The (11-20) facet of SnZrCu2 (P6_3/mmc) (slab: large) was studied in RPBE, where its ΔE_ads(H2O) at the RPBE level equals -0.82 eV, its ΔE_ads(NH3) at the RPBE level equals -1.06 eV and its difference in adsorption energies ΔΔE_ads(H2O − NH3) at the RPBE level equals 0.235 eV. Within RPBE, the (001) facet of Mn2KN2 (I4/mmm) is found to have a ΔE_ads(H2O) at the RPBE level of -0.52 eV. The (001) facet of Ruddlesden-Popper Mo2Sr3O7 (slab: large) was studied in RPBE, where its ΔE_ads(H2O) at the RPBE level equals -0.69 eV, its ΔE_ads(NH3) at the RPBE level equals -0.44 eV and its difference in adsorption energies ΔΔE_ads(H2O − NH3) at the RPBE level equals -0.252 eV. Within RPBE, the (201) surface of Ce7Ti4O6Se12 (Cm) is found to have a ΔE_ads(H2O) at the RPBE level of -0.66 eV.